bare W(110) versus amorphous Si3N4 with 4.3 NH2 and 4.3 NH per nm², initial uptake of MoOF4 after the inhibitor acetylacetone (enol) (100 Pa; a layer with a one-molecule gap in each cell wherever it stays), precursor at 10 Pa
functional: transition-state theory on r2SCAN+rVV10 (no better than guessing on published processes)
remark: this method missed its lab check on sticking probabilities; first steps on ideal surfaces, not a film's selectivity; one patch of a glass that a learned potential made; the slab has a lower form; this approach missed its lab check on selectivity; uptake on W(110) may be too high
decadic logarithm of the uptake rate ratio r(W(110))/r(Si₃N₄) at 250 °C: 0.0
decadic logarithm of the uptake rate ratio r(W(110))/r(Si₃N₄) at 400 °C: 0.0
decadic logarithm of the uptake rate ratio r(W(110))/r(Si₃N₄) at 550 °C: 8.0